Calculated properties

* Si(100) (2×1) surface with two H per dimer, one on each dimer atom, reaction Si-H* + RuCp2 → Si-Ru(C5H5)* + CpH (ligand exchange on a hydrogen-ended surface), 1.18 nm² supercell: r2SCAN+rVV10 Ru-Si bond length of the newly formed bond in the product 2.40 angstrom